{"formula": "hexagonal TiO", "sg": "P-6m2", "case": "(11-20) surface plane, 5.6 Å film", "xc": "PBEsol+U", "average DOS within approximately ±0.2 eV of the Fermi level [states/eV per atom]": 0.831}
{"formula": "TaNb3O8", "sg": "Cmmm", "case": "(010) surface, 10.4 Å film", "xc": "r2SCAN", "average DOS within approximately ±0.2 eV of the Fermi level [states/eV per atom]": 0.403}
{"formula": "rutile VO2", "sg": "P4_2/mnm", "case": "(100) surface plane, 11.3 Å film", "xc": "PBEsol", "average DOS within approximately ±0.2 eV of the Fermi level [states/eV per atom]": 0.471, "degree of spin polarisation around E_F [%]": 81.40, "maximum site-projected spin moment [μ_B]": 0.915}
{"formula": "FeB-type HfSi", "sg": "Pnma", "case": "(010) surface, 5.6 Å film", "xc": "rev-vdW-DF2", "average DOS within approximately ±0.2 eV of the Fermi level [states/eV per atom]": 0.359}
{"formula": "tetragonal Au3In", "sg": "I4/mmm", "case": "(100) surface plane, 6.2 Å film", "xc": "PBEsol", "remark": "doubtful", "average DOS within approximately ±0.2 eV of the Fermi level [states/eV per atom]": 0.343}
{"formula": "C54-TiSi2", "case": "(100) surface plane, 4.8 Å film", "xc": "PBE", "average DOS within approximately ±0.2 eV of the Fermi level [states/eV per atom]": 0.699}
{"formula": "monoclinic NiZnAl2", "sg": "P2_1/m", "case": "(100) surface plane, 12.4 Å film", "xc": "PBE", "average DOS within approximately ±0.2 eV of the Fermi level [states/eV per atom]": 0.375}
{"formula": "WMo2", "case": "(110) surface slab, about 9 Å thick, with Re for the outermost Mo", "xc": "r2SCAN+SOC", "average DOS within approximately ±0.2 eV of the Fermi level [states/eV per atom]": 0.836}
{"formula": "orthorhombic MoMn", "sg": "Cmmm", "case": "(010) surface plane, 6.4 Å film", "xc": "PBE", "remark": "doubtful", "average DOS within approximately ±0.2 eV of the Fermi level [states/eV per atom]": 1.229, "degree of spin polarisation around E_F [%]": 16.03, "maximum site-projected spin moment [μ_B]": 2.167}
{"formula": "orthorhombic AgPAsI", "sg": "Pmm2", "case": "(110) surface plane, 11.0 Å film", "xc": "PBEsol", "remark": "doubtful: the cells may differ in a second way, such as a distortion that only some of them made, so their differences needn't come from the stated change", "average DOS within approximately ±0.2 eV of the Fermi level [states/eV per atom]": 0.186}
{"formula": "hcp Cu", "sg": "P6_3/mmc", "case": "(0001) surface plane, 12.5 Å film", "xc": "PBEsol", "average DOS within approximately ±0.2 eV of the Fermi level [states/eV per atom]": 0.332}
{"formula": "HfNb2Zr3C3N3", "sg": "P31m", "case": "(10-10) surface, 4.8 Å film", "xc": "PBE", "average DOS within approximately ±0.2 eV of the Fermi level [states/eV per atom]": 0.567}
{"formula": "fcc Co", "case": "(001) surface plane, 6.9 Å film", "xc": "revPBE", "average DOS within approximately ±0.2 eV of the Fermi level [states/eV per atom]": 1.165, "degree of spin polarisation around E_F [%]": -76.02, "maximum site-projected spin moment [μ_B]": 1.825}
{"formula": "monoclinic NbZrS2Te2", "sg": "P2/m", "case": "atomically thin sheet, 1 layer", "xc": "r2SCAN+D3(BJ)", "remark": "doubtful: the k-mesh, or the interpolation on it, may be too coarse", "average DOS within approximately ±0.2 eV of the Fermi level [states/eV per atom]": 0.595}
{"formula": "trigonal TiWTaC3", "sg": "P3m1", "case": "(11-20) surface plane, 9.2 Å film", "xc": "r2SCAN", "average DOS within approximately ±0.2 eV of the Fermi level [states/eV per atom]": 0.344}
{"formula": "hexagonal Mo3CrN4", "sg": "P-6m2", "case": "(11-20) surface plane, 5.6 Å film", "xc": "r2SCAN", "remark": "doubtful", "average DOS within approximately ±0.2 eV of the Fermi level [states/eV per atom]": 0.522}
{"formula": "W", "case": "(110) surface slab, about 11 Å thick, with Ag for the outermost W", "xc": "PBE", "average DOS within approximately ±0.2 eV of the Fermi level [states/eV per atom]": 0.667}
{"formula": "monoclinic IrPtSi2", "sg": "P2_1/m", "xc": "r2SCAN", "average DOS within approximately ±0.2 eV of the Fermi level [states/eV per atom]": 0.125}
{"formula": "orthorhombic AuAg", "sg": "Pmmn", "case": "(010) surface plane, 8.1 Å film", "xc": "PBE", "remark": "doubtful", "average DOS within approximately ±0.2 eV of the Fermi level [states/eV per atom]": 0.318}
{"formula": "In", "sg": "I4/mmm", "xc": "optB88-vdW", "average DOS within approximately ±0.2 eV of the Fermi level [states/eV per atom]": 0.471, "average Fermi velocity [10⁵ m/s]": 13.77}
{"formula": "tetragonal CaN2", "sg": "I4/mmm", "case": "(100) surface plane, 9.0 Å film", "xc": "PBE", "average DOS within approximately ±0.2 eV of the Fermi level [states/eV per atom]": 0.595}
{"formula": "NiPt", "case": "(100) surface slab, about 9 Å thick ({111} on the underlying cubic axes), with Ru for the outermost Pt", "xc": "LDA", "average DOS within approximately ±0.2 eV of the Fermi level [states/eV per atom]": 1.985, "degree of spin polarisation around E_F [%]": -10.13, "maximum site-projected spin moment [μ_B]": 0.600}
{"formula": "rock salt HfN", "case": "(001) surface plane, 13.6 Å film", "xc": "PBEsol", "average DOS within approximately ±0.2 eV of the Fermi level [states/eV per atom]": 0.274}
{"formula": "Pt2GeSi", "sg": "P21/m", "xc": "LDA", "average DOS within approximately ±0.2 eV of the Fermi level [states/eV per atom]": 0.248}